Meep, on r²SCAN gives GdCu2 (Imma) a 365 nm extinction ratio as a wire-grid polarizer of 23.1 dB and a WGP transmittance at 365 nm of 65 %.